{"compound": "Ni3C", "space_group": "R-3c, rhombohedral", "system": "neutral vacant C site, C-rich", "method": "r²SCAN", "unrelaxed formation energy [eV]": 0.42, "change of net moment [μB]": 0.0}
{"compound": "Ru7Mo", "space_group": "P-6m2, hexagonal", "system": "(0001) surface, terminated by MoRu3 over 4 Ru", "method": "r²SCAN", "work function [eV]": 4.9}